{"compound": "Tl₃NbSe₄", "space_group": "I4̄3m", "system": "on the lattice of Tl3VSe4", "method": "WC", "calculated minimum direct band gap [eV]": 1.928}
{"compound": "ordered Mg₀.₂₅Cd₀.₅Hg₀.₂₅Te", "space_group": "Cm", "method": "MACE-MPA-0+D3(BJ) (machine-learned potential)", "Voigt–Reuss–Hill shear modulus [GPa]": 11.49, "Young's modulus (Voigt–Reuss–Hill average) [GPa]": 31.36}
{"compound": "LiMnRhO₄", "space_group": "Imma", "system": "+1% uniaxial strain along [100]", "method": "PBE+U", "net magnetic moment μ [μ_B/atom]": 0.43}
{"compound": "MgZn4O5", "space_group": "R3m", "system": "-2.25% biaxial strain in the (0001) plane", "method": "DFT-LDA", "strain energy per atom [meV per atom]": 9.443, "mean in-plane normal stress in the tension-positive convention [GPa]": -5.849}